{"compound": "monoclinic Mo2VSe6", "space_group": "Cm, monoclinic", "method": "rVV10", "density of states within about 0.2 eV of the Fermi level [states/eV per atom]": 0.390, "spin polarisation near the Fermi level [%]": -9.79, "largest spin moment on one atom [μB]": 0.477}
{"compound": "tetragonal Zr2AuAg", "space_group": "I4/mmm, tetragonal", "method": "WC", "density of states within about 0.2 eV of the Fermi level [states/eV per atom]": 1.045, "mean Fermi velocity [10⁵ m/s]": 4.949}
{"compound": "orthorhombic Hf3Mo2Pd (010) surface", "space_group": "Cmmm, orthorhombic", "system": "film thickness 20.6 Å", "method": "r2SCAN+SOC", "density of states within about 0.2 eV of the Fermi level [states/eV per atom]": 0.965}
{"compound": "orthorhombic LaBi2Sb2 (001) surface", "space_group": "Cmcm, orthorhombic", "system": "film thickness 7.1 Å", "method": "r²SCAN", "density of states within about 0.2 eV of the Fermi level [states/eV per atom]": 0.501}